First-principles data

When C on Si's site next to Pt on Si's site in diamond cubic Si (Fd-3m) (charge -1, spin 1/2, about Cs symmetry, nucleus: Si with 3 Si at 2.37 Å and 1 Pt at 2.40 Å, 2.4 Å from the atom with the most spin) is calculated with PBEsol on HSE06 geometries (remark: rough, as it's sensitive to the k-mesh; the isotropic part lacks core polarization), the A$_{iso}$(²⁹Si) is -78.2 MHz and the silicon-29 dipolar hyperfine coupling constant (A∥ − A$_{iso}$)/2 is -12.7 MHz.